DFT results

Mg₃CdTe₄ (space group Pm3̄m, #221); DFT (PBEsol); V/N: 26.2 Å3/atom
Ba2ZrTaO6 (space group Fm-3m); MACE-MPA-0 (machine-learned potential); V/N: 14.8 Å3/atom
ZrCuGa (space group P6̄m2, #187); MACE-MPA-0 (machine-learned potential); V/N: 16.7 Å3/atom
LiAlSiGeO₆ (space group P2, #3); rigid-ion Morse (force field); V/N: 13.9 Å3/atom
AgSeO3 (space group P21/m); r2SCAN+D3(BJ); V/N: 13.9 Å3/atom
Ca4AgPd3Zn2 (space group C2); PET-OMat-S (machine-learned potential); V/N: 22.4 Å3/atom
Ag3AuSn2Ti2Te8 (space group C2); r2SCAN+D3(BJ); V/N: 32.5 Å3/atom
P₂Se₃ (space group C2/m, #12); PET-OMat-S+D3(BJ) (machine-learned potential); V/N: 21.4 Å3/atom